DFT results

compound; space group; theory; result
Sc3PtGa5; P-62m; PBEsol; "single-crystal elastic constant C33 192.2 GPa; single-crystal elastic constant C44 90.23 GPa; ν (Hill average) 0.233; longitudinal wave velocity of the polycrystalline aggregate 5.321 km/s; speed of sound (shear waves, polycrystal) 3.139 km/s; θD from the mean sound velocity 402.2 K"
PdGa4Al; I4/mcm; rVV10; "single-crystal elastic constant C33 159.6 GPa; single-crystal elastic constant C44 31.53 GPa; ν (Hill average) 0.277"
Sc3RuGa2Al3; P-62m; HSE06; "single-crystal elastic constant C33 190.8 GPa; single-crystal elastic constant C44 90.43 GPa; ν (Hill average) 0.217; longitudinal wave velocity of the polycrystalline aggregate 6.516 km/s; speed of sound (shear waves, polycrystal) 3.916 km/s; θD from the mean sound velocity 495.4 K"
Nb6FeAs2; P-62m; PBEsol; "single-crystal elastic constant C33 299.5 GPa; single-crystal elastic constant C44 87.13 GPa; ν (Hill average) 0.315; longitudinal wave velocity of the polycrystalline aggregate 6.061 km/s; speed of sound (shear waves, polycrystal) 3.152 km/s; θD from the mean sound velocity 415.4 K"
Sc2ZrN3; P-3m1; PBEsol; "single-crystal elastic constant C33 449.8 GPa; single-crystal elastic constant C44 177.1 GPa; ν (Hill average) 0.198; longitudinal wave velocity of the polycrystalline aggregate 9.220 km/s; speed of sound (shear waves, polycrystal) 5.656 km/s; θD from the mean sound velocity 827.2 K"
Mg2Rh5AlB2; P4/mbm; HSE06; "single-crystal elastic constant C33 440.6 GPa; single-crystal elastic constant C44 95.10 GPa; ν (Hill average) 0.271"
Fr2VOF5; I4mm; PBEsol; "single-crystal elastic constant C33 23.58 GPa; single-crystal elastic constant C44 5.86 GPa; ν (Hill average) 0.344; longitudinal wave velocity of the polycrystalline aggregate 2.124 km/s; speed of sound (shear waves, polycrystal) 1.036 km/s; θD from the mean sound velocity 125.6 K"
ZrTiSi; I4/mmm; PBEsol; "single-crystal elastic constant C33 302.5 GPa; single-crystal elastic constant C44 90.11 GPa; ν (Hill average) 0.288"
Ti2V2AlN3; P6_3/mmc; HSE06; "single-crystal elastic constant C33 437.0 GPa; single-crystal elastic constant C44 135.9 GPa; ν (Hill average) 0.236"
Ni3GeTe2; P6_3/mmc; rVV10; "single-crystal elastic constant C33 57.30 GPa; single-crystal elastic constant C44 15.56 GPa; ν (Hill average) 0.336"
V3Te2; I4/mmm; rVV10; "single-crystal elastic constant C33 68.38 GPa; single-crystal elastic constant C44 9.73 GPa; ν (Hill average) 0.307"
Ag4Pt5; I4/mmm; PBEsol; "single-crystal elastic constant C33 250.6 GPa; single-crystal elastic constant C44 78.66 GPa; ν (Hill average) 0.370; longitudinal wave velocity of the polycrystalline aggregate 4.057 km/s; speed of sound (shear waves, polycrystal) 1.845 km/s; θD from the mean sound velocity 247.6 K"
Ca6PdBi2; P-62m; PBEsol; "single-crystal elastic constant C33 59.63 GPa; single-crystal elastic constant C44 21.56 GPa; ν (Hill average) 0.271; longitudinal wave velocity of the polycrystalline aggregate 3.680 km/s; speed of sound (shear waves, polycrystal) 2.064 km/s; θD from the mean sound velocity 219.7 K"
BaGa3Al; I4mm; PBEsol; "single-crystal elastic constant C33 94.05 GPa; single-crystal elastic constant C44 46.48 GPa; ν (Hill average) 0.240; longitudinal wave velocity of the polycrystalline aggregate 4.213 km/s; speed of sound (shear waves, polycrystal) 2.465 km/s; θD from the mean sound velocity 290.2 K"
Hf2N; P-3m1; PBEsol; "single-crystal elastic constant C33 361.6 GPa; single-crystal elastic constant C44 64.42 GPa; ν (Hill average) 0.289; longitudinal wave velocity of the polycrystalline aggregate 4.751 km/s; speed of sound (shear waves, polycrystal) 2.590 km/s; θD from the mean sound velocity 347.1 K"
ScPd6Ge2; P-62m; PBEsol; "single-crystal elastic constant C33 170.6 GPa; single-crystal elastic constant C44 54.60 GPa; ν (Hill average) 0.371; longitudinal wave velocity of the polycrystalline aggregate 4.679 km/s; speed of sound (shear waves, polycrystal) 2.119 km/s; θD from the mean sound velocity 288.0 K"
Sc5ZrRh4; P4/mmm; PBEsol; "single-crystal elastic constant C33 165.0 GPa; single-crystal elastic constant C44 57.36 GPa; ν (Hill average) 0.320; longitudinal wave velocity of the polycrystalline aggregate 5.226 km/s; speed of sound (shear waves, polycrystal) 2.687 km/s; θD from the mean sound velocity 345.6 K"
Pt6In8Si; R-3; PBEsol; "single-crystal elastic constant C33 200.5 GPa; single-crystal elastic constant C44 56.16 GPa; ν (Hill average) 0.345; longitudinal wave velocity of the polycrystalline aggregate 3.961 km/s; speed of sound (shear waves, polycrystal) 1.928 km/s; θD from the mean sound velocity 240.8 K"
Cs2AsF5; I4mm; PBEsol; "single-crystal elastic constant C33 31.11 GPa; single-crystal elastic constant C44 6.70 GPa; ν (Hill average) 0.321; longitudinal wave velocity of the polycrystalline aggregate 2.530 km/s; speed of sound (shear waves, polycrystal) 1.299 km/s; θD from the mean sound velocity 153.9 K"
Ni2Cu2Al3; R3m; PBEsol; "single-crystal elastic constant C33 277.2 GPa; single-crystal elastic constant C44 62.82 GPa; ν (Hill average) 0.314; longitudinal wave velocity of the polycrystalline aggregate 5.903 km/s; speed of sound (shear waves, polycrystal) 3.075 km/s; θD from the mean sound velocity 440.1 K"
Cd2Hg2ZnSe5; I-4m2; PBEsol; "single-crystal elastic constant C33 67.66 GPa; single-crystal elastic constant C44 24.01 GPa; ν (Hill average) 0.361"
MgY2Ni; P4/mmm; HSE06; "single-crystal elastic constant C33 54.00 GPa; single-crystal elastic constant C44 31.84 GPa; ν (Hill average) 0.292"
Ta2WMo5N8; P3m1; PBEsol; "single-crystal elastic constant C33 801.1 GPa; single-crystal elastic constant C44 237.7 GPa; ν (Hill average) 0.243"
BaCo6As4; I4/mmm; r²SCAN; "single-crystal elastic constant C33 161.1 GPa; single-crystal elastic constant C44 64.52 GPa; ν (Hill average) 0.271; longitudinal wave velocity of the polycrystalline aggregate 5.208 km/s; speed of sound (shear waves, polycrystal) 2.919 km/s; θD from the mean sound velocity 387.5 K"